We ran PBEsol on rescaled r2SCAN geometries on (111) cleavage with Ni occupying interstitial sites on the fracture plane in cubic Si (Fd-3m) (1 Ni per 4 primitive in-plane unit cells (planar density 1.95 × 10¹⁴ cm⁻²), electrically neutral cell, fracture plane between layers initially 2.36 Å apart) (remark: not checked against measurements; may depend on the slab's thickness; less certain, as the guest may lift the face's reconstruction) and found that its change in relaxed work of separation per Ni atom (bulk-to-surface segregation energy, negative if embrittling) is -1.13 eV, its relaxed (W_sep − W_sep,pure)/W_sep,pure is -12.5 % and its relaxed W_sep (total for the two surfaces) is 2.48 J/m2.